Computed values

Formula  Space group  lab value  Functional  Remark  Formation energy [eV/atom]
tetragonal Ba$_2$SbZnN  P4/mmm  -  HSE06 hybrid DFT  doubtful: it includes the strain energy of another functional's geometry  -0.3
Ag2ZnSnS4  I-42m  -  DFT-LDA  -  -0.4
K2TaBiO6  Fm-3m  -  r2SCAN meta-GGA  -  -2.1
rhombohedral GaBP$_2$  R3m  -  r2SCAN+D4  -  -0.2
tetragonal ordered Zr$_{0.5}$Ti$_{0.5}$AgSi$_2$  P4mm  -  PET-OMAD-S (machine-learned potential)  -  -0.4
triclinic Pb$_2$ZnBeP$_2$As$_2$  P1  -  r2SCAN+SOC  doubtful: it includes the strain energy of another functional's geometry  -0.1
tetragonal SnMnRb$_2$S$_4$  I$\bar{4}$2m  -  HSE06 hybrid DFT  -  -1.0
trigonal HgCd$_5$S$_4$Se$_2$  P$\bar{3}$m1  -  GGA-PBEsol  -  -0.4
hexagonal Zn$_2$Zr$_6$P  P$\bar{6}$2m  -  AM05  -  -0.5
monoclinic ordered GeS$_{0.5}$Se$_{0.25}$Te$_{0.25}$  Cm  -  optB86b-vdW  doubtful: it includes the strain energy of another functional's geometry  -0.2
BaYSe2F  P4/mmm  -  PET-MAD-S 1.6 (machine-learned potential)  -  -2.9
CuScLa2  P4mm  -  PET-OMat-S (machine-learned potential)  -  -0.1
orthorhombic ordered Cd$_{0.5}$Hg$_{0.25}$Zn$_{0.25}$S  Pmm2  -  HSE06 hybrid DFT  -  -0.7
NiCu3Al2  P-3m1  -  RPA@r2SCAN  -  0.0
cubic SnAu$_4$Ag  F$\bar{4}$3m  -  GGA-PBEsol  -  0.0
trigonal ordered CdBeS$_{0.5}$Te$_{1.5}$  P3m1  -  r2SCAN meta-GGA  -  -0.4
tetragonal Zr$_4$Sc  I4/m  -  PET-OMat-S (machine-learned potential)  -  0.0
orthorhombic Ta$_2$AlScO$_8$  Cmmm  -  AM05  doubtful: it includes the strain energy of another functional's geometry  -3.0
monoclinic TiNbTaSi$_6$  P2  -  AM05  -  -0.7
tetragonal Al$_3$Cu$_2$Ti  P4/mmm  -  r2SCAN meta-GGA  -  -0.3
orthorhombic CuPtPS$_2$  Cmc2$_1$  -  HSE06 hybrid DFT  doubtful: it includes the strain energy of another functional's geometry  -0.5
tetragonal TaSiAs  P4/nmm  -  r2SCAN meta-GGA  -  -0.5
orthorhombic yttrium orthoaluminate (YAlO$_3$)  Pnma  formation enthalpy -1813.4 kJ/mol (perovskite, 298 K)  WC  doubtful: it includes the strain energy of another functional's geometry  -3.4
hexagonal ZnSrSi  P6$_3$/mmc  -  optB86b-vdW  -  -0.5
cubic CdRh  P2$_1$3  -  PET-OMat-S (machine-learned potential)  -  0.1
tetragonal Ag$_2$Cs$_3$I  P4/mmm  -  SevenNet-l3i5 (machine-learned potential)  -  -0.5
tetragonal Al$_2$GaZnCd  I4mm  -  SCAN  doubtful: it includes the strain energy of another functional's geometry  0.1
tetragonal AgZnZr  P4/nmm  -  r2SCAN meta-GGA  -  -0.1
monoclinic W$_3$Ta$_2$Zr  P2/m  -  HSE06 hybrid DFT  -  0.1
Ti3Ir2NiSi3  P-62m  -  r2SCAN+rVV10  -  -0.8
orthorhombic Pt$_5$Ti  Cmmm  -  GGA-PBEsol  -  -0.6
trigonal MoSnS$_3$Te  P3m1  -  HSE06 hybrid DFT  doubtful: it includes the strain energy of another functional's geometry  -0.3